Calculated properties

We ran r2SCAN on the (112) surface of LuFeB2 (Pnma) and found that its surface energy γ is 2.31 J/m².

We ran r2SCAN on the (101) surface of Cd<sub>15</sub>Zn<sub>16</sub>AlPTe<sub>31</sub> (P1, #1) and found that its surface energy γ is 0.28 J/m².